Calculated properties

| compound | method | remark | result |
|---|---|---|---|
| lead(001)–dinickel boride (112) interface | r2SCAN+rVV10 | - | work of separation 2.13 J/m2; Wad (capped at 2γ_metal) 0.93 J/m2; equilibrium wetting angle θeq 0 deg; interlayer distance at the interface 1.54 angstrom |
| ZrRu(100) [Pm-3m] grown on lutetium oxide (100) [Ia-3] | r2SCAN+rVV10 | this method failed a lab check: work of separation | work of separation 1.89 J/m2 |
| Nb3S4(11-20) [P63/m] grown on Ti4O5(100) [I4/m] | r2SCAN+rVV10 | - | work of separation 1.66 J/m2; shortest nearest-neighbor distance across the interface 2.19 angstrom; contact potential difference Φ(film) − Φ(substrate) 1.91 eV |
| osmium(0001)–tungsten monoboride (112) interface | r2SCAN+rVV10 | - | work of separation 5.18 J/m2; Wad (capped at 2γ_metal) 5.18 J/m2; equilibrium wetting angle θeq 65 deg; interlayer distance at the interface 1.70 angstrom |